DFT results

* Zr2Si on GaN(0001): r2SCAN with HSE06 band edges (remark: this method failed its lab check) electron barrier 0.29 eV, hole barrier 2.87 eV
* a-Pr0.6Al0.4O1.5/GaN heterojunction: r2SCAN with hybrid band edges (remark: a learned potential made the glass; this method failed a lab check: barrier for electrons; 4f levels left out) electron barrier 1.959 eV